Calculated properties

Crystal & Case & Functional & Remark & Electron collisional ionisation rate coefficient in a Maxwellian plasma with kT_e = 2 eV [m³/s] & Electron collisional ionisation rate coefficient in a Maxwellian plasma with kT_e = 3 eV [m³/s] & Electron collisional ionisation rate coefficient in a Maxwellian plasma with kT_e = 5 eV [m³/s] & Electron collisional ionisation rate coefficient in a Maxwellian plasma with kT_e = 10 eV [m³/s] \\
\hline
gaseous Ga(OSiH3) & name: (siloxo)gallium & binary-encounter-Bethe (BEB) theory on Hartree-Fock orbitals with an ωB97M-V threshold & not checked against measurements & 2e-16 & 1.7e-15 & 1.1e-14 & 5.9e-14 \\